Simulation summary

the (22-41)[1-100] symmetric tilt grain boundary in hcp Re by r²SCAN (remark: a lower structure may exist) → minimum Re–Re separation 2.53 Å